Computed values

Crystal	Space group	Theory	Remark	Electron effective mass [m0]
CuAl2PS2	I-4m2	DFT (PBEsol)	-	0.36
Ga4AlP2Sb3	Cm	DFT (r2SCAN)	-	0.22
YMoN3	Ama2	rev-vdW-DF2	doubtful	0.67
YBO2Se	Cmc21	r²SCAN+D3(BJ)	-	1.16
BiSb3S4Br4	P1	DFT (LDA)	-	0.28
MgHgS2	Pmc21	SOGGA11	-	0.25
BaCa2SrNb2O9	P-3m1	r²SCAN+D3(BJ)	-	0.82
Ba2Sr2P2O	I4/mmm	DFT (PBEsol)	-	0.19
Ga2Al3P3Sb2	Imm2	DFT (LDA)	doubtful	0.13
B4PAsSb2	Pmm2	rev-vdW-DF2	doubtful: the gap is so narrow that the bands may be inverted	0.34
K4H2ClBr	P2/m	DFT (r2SCAN)	-	0.49
Rb2HgTe	Fm-3m	LMBJ	doubtful	0.45
Mg2SnGeO6	R3	TM	doubtful: the cell isn't fully relaxed	0.31
MnNbVO6	P1	DFT (PBEsol)	doubtful	2.98
SrTiF6	R-3	AM05	doubtful	5.09
Cs3Li3Sb2	R-3m	r²SCAN+D3(BJ)-ATM	-	0.22